Calculated properties

1. monoclinic HfO2 (P2_1/c, No. 14), Zr-N pair (Zr_Hf–N_i), net charge -1, oxygen site of coordination number 3, defect symmetry C1: r2SCAN meta-GGA N–O bond length at the defect 1.502 Å, total spin moment m_spin 0 μ_B